Simulation summary

Compound	Symmetry	Functional	Result
Sc3AuC	Pm-3m	DFT (r2SCAN)	principal EFG component V_zz at the Sc site -11.2 ×10²¹ V/m²; asymmetry parameter of the electric field gradient at Sc 0.00; absolute value of eQV_zz/h at the scandium nucleus 59.6 MHz; highest-frequency Sc NQR line 12.8 MHz; principal EFG component V_zz at the Au site 0.00 ×10²¹ V/m²; principal EFG component V_zz at the C site 0.00 ×10²¹ V/m²
CuCo4GaSe8	F-43m, No. 216	DFT (r2SCAN)	computed energy gap 0.42 eV
Li2TaNbRu2Ge2	P-4m2, No. 115	r2SCAN + SOC	spin splitting of the valence band 0.00 meV; VB spin-splitting coefficient α 0.06 eV Å; magnitude of the conduction-band spin splitting 0.00 meV
Hg6Ge2O7	C2/m, No. 12	DFT (r2SCAN)	average Bader charge of Hg 0.58 e; average Bader charge of Ge 2.47 e; average Bader charge of O -1.20 e
CuSe3I	R-3m, No. 166	r2SCAN+rVV10	bulk elastic modulus 26 GPa
Au2AgAl	P4/mmm, No. 123	DFT (r2SCAN)	mean imaginary part of the interband dielectric function from 800 to 2500 nm 36
CoPd12Pt3	P4/mmm	DFT (r2SCAN)	magnetisation μ_0M 0.40 T; spin polarization of the density of states at the Fermi level -52 %
CsRb2Sb2Cl9	P-3m1, No. 164	r2SCAN+rVV10	absolute value of eQV_zz/h at the rubidium nucleus 0.666 MHz; highest-frequency Rb NQR line 0.333 MHz; principal EFG component V_zz at the Sb site -5.47 ×10²¹ V/m²; asymmetry parameter of the electric field gradient at Sb 0.00; absolute value of eQV_zz/h at the antimony nucleus 71.8 MHz; highest-frequency Sb NQR line 21.5 MHz